{"compound": "cristobalite-like GeSe2", "space_group": "I-42d, No. 122", "system": "substitutional oxygen on the selenium site (O_Se)", "method": "HSE06", "trap level E_t − E_v (-2/0) [eV]": 2.37, "trap depth E_c − E_t (-2/0) [eV]": 0.10}
{"compound": "TiTaGe2Sb2", "space_group": "P4mm, No. 99", "system": "(1 0 1) surface, half a plane of Sb termination above Ge and, on the other side, half a plane of Sb termination above Sb", "method": "r2SCAN", "mean surface excess energy per unit area [J/m2]": 1.39, "directionally averaged mean tensile surface stress f [N/m]": 1.5}